DFT results

r2SCAN+rVV10, averaged at 300 K gives KSn2I5 [I4/mcm] a direction-averaged hole mass of 1.65 m_0.

HSE06+D3 predicts that KC2N3 [C2/m] has a calculated band gap Eg of 3.91 eV.

LDA predicts that CuMo3Te4 [P-1] (compare: mixture) has a DFT-LDA atomic volume of 21.87 Å³/atom and an energy of formation ΔEf (DFT-LDA) of -0.166 eV per atom.

r2SCAN gives NbP2 [C2/m] a density ρ of 5.33 g cm⁻³, an E_coh of 5.17 eV per atom and a density of states at the Fermi level of 0.041 per eV per atom. As measured, it has a density of 5.392 g/cm³ (X-ray).